r²SCAN gives a neutral oxygen self-interstitial in IrTi2CaO8 (space group Cmmm, No. 65) (24-atom cell) a maximum host-atom displacement Δr_max of 0.512 Å. r²SCAN+rVV10 predicts that a neutral S interstitial in Pt4S5Te3 (space group Pm) (24-atom cell) has a maximum host-atom displacement Δr_max of 0.329 Å. r²SCAN gives a neutral silver self-interstitial in CuAgSrGe2 (space group I-4m2, No. 119) (25-atom cell) a maximum host-atom displacement Δr_max of 2.994 Å. r²SCAN gives a neutral platinum self-interstitial in PtY2N2 (space group I4/mmm, No. 139) (25-atom cell) a maximum host-atom displacement Δr_max of 0.661 Å. r²SCAN gives a neutral aluminum self-interstitial in AlMoSr4O8 (space group Cmmm, No. 65) (28-atom cell) a maximum host-atom displacement Δr_max of 0.532 Å. r²SCAN gives a neutral mercury self-interstitial in SnHgRbCs (space group Amm2, No. 38) (32-atom cell) a maximum host-atom displacement Δr_max of 1.445 Å. r²SCAN predicts that neutral hydrogen at an interstitial site in Al2Sc6N (space group Fm-3m, No. 225) (36-atom cell) has a maximum host-atom displacement Δr_max of 0.006 Å. r²SCAN gives neutral hydrogen at an interstitial site in Y8CTe3S3 (space group R-3m, No. 166) (30-atom cell) a maximum host-atom displacement Δr_max of 0.112 Å.